wz-AlN:Mg,Ta with 25% Mg and 12.5% Ta as percentages of all cation sites (film orientation (0001), +1% biaxial strain, single quasi-random Al30Mg12Ta6N48 supercell, lowest unconstrained path located for switching 48 formula units) was studied in r2SCAN (remark: not checked against measurements), where its polarization switching barrier equals 57.0 meV per formula unit.
wz-AlN with a cation-site La concentration of 8.33% ((0001) epitaxial film, biaxial strain of -2%, alloy modelled by one Al44La4N48 SQS, spatially uniform P reversal passing through hexagonal BN-like layers) was studied in LDA (remark: not checked against measurements), where its polarization switching barrier equals 542.5 meV per formula unit, its total energy change on polarization reversal with the dopant configuration frozen equals 0.6 meV per formula unit and its half the switched polarization along c equals 138.4 μC cm⁻².
La,Ti-codoped polar orthorhombic (Pca2_1) ZrO2 with La on 6.25% and Ti on 3.12% of the cation sites and compensating vacancies on 1.56% of the O sites (cell relaxed to zero stress, single Zr29La2TiO63 SQS, all units switched together via the tetragonal structure) was studied in r2SCAN (remark: not checked against measurements), where its polarization switching barrier equals 20.7 meV per formula unit, its total energy change on polarization reversal with the dopant configuration frozen equals 3.3 meV per formula unit and its half the switched polarization along c equals 44.4 μC cm⁻².
ZrO2:Te (Pca2₁, Te on 6.25% of cation sites) (zero external stress, one special quasi-random Zr30Te2O64 cell, domain-wall-free switching with interchange of the spacer and polar layers) was studied in r2SCAN (remark: not checked against measurements; the saddle didn't fully converge; another path to the same state is lower), where its polarization switching barrier equals 84.9 meV per formula unit.
Within LDA, HfO2 (polar orthorhombic Pca2₁) doped with Er on 12.5% of the cation sublattice and charge-balanced by vacancies on 3.12% of O sites (zero external stress, one special quasi-random Hf28Er4O62 cell, domain-wall-free switching with interchange of the spacer and polar layers) (remark: not checked against measurements) is found to have a polarization switching barrier of 47.0 meV per formula unit, a total energy change on polarization reversal with the dopant configuration frozen of 42.8 meV per formula unit and a half the switched polarization along c of 44.0 μC cm⁻².
wurtzite AlN with 41.7% Sc on the cation sublattice, the Sc atoms filling neighboring basal planes in turn (zero stress, Al28Sc20N48 supercell, homogeneous polarization switching via the layered hexagonal phase) was studied in PBEsol (remark: not checked against measurements), where its polarization switching barrier equals 35.1 meV per formula unit and its total energy change on polarization reversal with the dopant configuration frozen equals -6.7 meV per formula unit.
polar o-HfO2 co-doped with cation-site Y (3.12%) and anion-site F (1.56%) (zero pressure, single Hf31YO63F SQS realization, lowest switching path found with all atoms free to move independently, 32 f.u.) was studied in PBEsol (remark: not checked against measurements), where its polarization switching barrier equals 57.2 meV per formula unit.
ZrO2:Ce (Pca2₁, Ce on 6.25% of cation sites) (film orientation (001), -2% biaxial strain, single quasi-random Zr30Ce2O64 supercell, lowest unconstrained path located for switching 32 formula units) was studied in LDA (remark: not checked against measurements), where its polarization switching barrier equals 21.0 meV per formula unit.
wurtzite Al0.67Sc0.33N with 4.17% Mg on the cation sublattice and 4.17% O on the anion sublattice (zero pressure, single Al30Sc16Mg2N46O2 SQS realization, lowest switching path found with all atoms free to move independently, 48 f.u.) was studied in r2SCAN (remark: not checked against measurements), where its polarization switching barrier equals 69.1 meV per formula unit.
Within r2SCAN+rVV10, HfO2 (polar orthorhombic Pca2₁) doped with Sr on 3.12% of the cation sublattice and charge-balanced by vacancies on 1.56% of O sites ((111) film, +2% biaxial strain, Hf31SrO63 SQS cell, homogeneous polarization switching via Pbcm with O crossing the cation planes) (remark: not checked against measurements) is found to have a polarization switching barrier of 168.2 meV per formula unit, a total energy change on polarization reversal with the dopant configuration frozen of -0.4 meV per formula unit, a half the switched polarization along c of 69.6 μC cm⁻² and an OOP spontaneous polarization of 39.6 μC cm⁻².
Al,Ge-codoped polar orthorhombic (Pca2_1) Hf0.5Zr0.5O2 with Al on 12.5% and Ge on 6.25% of the cation sites and compensating vacancies on 3.12% of the O sites (zero external stress, one special quasi-random Hf13Zr13Al4Ge2O62 cell, domain-wall-free switching with interchange of the spacer and polar layers) was studied in PBEsol (remark: not checked against measurements; the polar phase is strongly distorted; another path to the same state is lower), where its polarization switching barrier equals 21.1 meV per formula unit.
wz-AlN:Zn,V with 4.17% Zn and 2.08% V as percentages of all cation sites (zero pressure, single Al45Zn2VN48 SQS realization, lowest switching path found with all atoms free to move independently, 48 f.u.) was studied in r2SCAN+rVV10 (remark: not checked against measurements), where its polarization switching barrier equals 90.7 meV per formula unit.
Within PBEsol, ZrO2:Ti (Pca2₁, Ti on 12.5% of cation sites) (zero pressure, single Zr28Ti4O64 SQS realization, lowest switching path found with all atoms free to move independently, 32 f.u.) (remark: not checked against measurements) is found to have a polarization switching barrier of 19.1 meV per formula unit.
wz-GaN:Zn,Ta with 16.7% Zn and 8.33% Ta as percentages of all cation sites (fully relaxed, one Ga36Zn8Ta4N48 SQS, uniform switching through the layered hexagonal (P6_3/mmc) structure) was studied in LDA (remark: not checked against measurements), where its polarization switching barrier equals 364.0 meV per formula unit, its total energy change on polarization reversal with the dopant configuration frozen equals 1.2 meV per formula unit and its half the switched polarization along c equals 133.9 μC cm⁻².
Within r2SCAN+rVV10, polar orthorhombic (Pca21) ZrO2 with Ti on 6.25% of the cation sites ((111) film at +1% biaxial strain, one quasi-random Zr30Ti2O64 cell, uniform polarization reversal with the polar and spacer layers swapping roles) (remark: not checked against measurements) is found to have a polarization switching barrier of 30.4 meV per formula unit, a total energy change on polarization reversal with the dopant configuration frozen of 0.0 meV per formula unit, a half the switched polarization along c of 48.0 μC cm⁻² and an OOP spontaneous polarization of 27.7 μC cm⁻².
Within PBEsol, wz-Al0.83Sc0.17N with a cation-site Ga concentration of 50% (fully relaxed, one Ga24Al16Sc8N48 SQS, uniform switching through the layered hexagonal (P6_3/mmc) structure) (remark: not checked against measurements) is found to have a polarization switching barrier of 255.6 meV per formula unit and a total energy change on polarization reversal with the dopant configuration frozen of 1.2 meV per formula unit.
Within LDA, polar orthorhombic (Pca21) Hf0.5Zr0.5O2 with Al on 6.25% of the cation sites and compensating vacancies on 1.56% of the O sites ((001) film at -2% biaxial strain, one quasi-random Hf15Zr15Al2O63 cell, uniform polarization reversal with oxygen crossing the cation planes, through Pbcm) (remark: not checked against measurements) is found to have a polarization switching barrier of 119.9 meV per formula unit, a total energy change on polarization reversal with the dopant configuration frozen of 13.9 meV per formula unit and a half the switched polarization along c of 71.4 μC cm⁻².
Within LDA, wurtzite GaN with 2.08% Zn on the cation sublattice and 2.08% O on the anion sublattice (zero pressure, single Ga47ZnN47O SQS realization, lowest switching path found with all atoms free to move independently, 48 f.u.) (remark: not checked against measurements) is found to have a polarization switching barrier of 120.1 meV per formula unit.
ZrO2:Ce (Pca2₁, Ce on 12.5% of cation sites) (cell relaxed to zero stress, single Zr28Ce4O64 SQS, all units switched together via the tetragonal structure) was studied in r2SCAN+rVV10 (remark: not checked against measurements), where its polarization switching barrier equals 24.3 meV per formula unit, its total energy change on polarization reversal with the dopant configuration frozen equals 2.9 meV per formula unit and its half the switched polarization along c equals 47.7 μC cm⁻².
polar o-Hf0.5Zr0.5O2 co-doped with cation-site Gd (6.25%) and anion-site F (3.12%) (zero stress, single Hf15Zr15Gd2O62F2 SQS, homogeneous polarization switching via Pbcm, O ions crossing the cation planes) was studied in r2SCAN+rVV10 (remark: not checked against measurements), where its polarization switching barrier equals 138.7 meV per formula unit, its total energy change on polarization reversal with the dopant configuration frozen equals 0.8 meV per formula unit and its half the switched polarization along c equals 64.9 μC cm⁻².
wz-GaN with a cation-site Sc concentration of 16.7% (film orientation (0001), +1% biaxial strain, single quasi-random Ga40Sc8N48 supercell, lowest unconstrained path located for switching 48 formula units) was studied in r2SCAN+rVV10 (remark: not checked against measurements), where its polarization switching barrier equals 99.1 meV per formula unit.
Pca2₁ ZrO2 (stress-free, uniform polarization reversal through the tetragonal structure) was studied in r2SCAN (remark: not checked against measurements), where its polarization switching barrier equals 40.8 meV per formula unit.
Within LDA, polar orthorhombic (Pca21) HfO2 with Sc on 12.5% of the cation sites and Nb on 12.5% of the cation sites (zero pressure, single Hf24Sc4Nb4O64 SQS realization, lowest switching path found with all atoms free to move independently, 32 f.u.) (remark: not checked against measurements) is found to have a polarization switching barrier of 51.4 meV per formula unit.
Within r2SCAN+rVV10, ZrO2 (polar orthorhombic Pca2₁) doped with Er on 6.25% of the cation sublattice and charge-balanced by vacancies on 1.56% of O sites (zero pressure, single Zr30Er2O63 SQS realization, lowest switching path found with all atoms free to move independently, 32 f.u.) (remark: not checked against measurements) is found to have a polarization switching barrier of 27.1 meV per formula unit.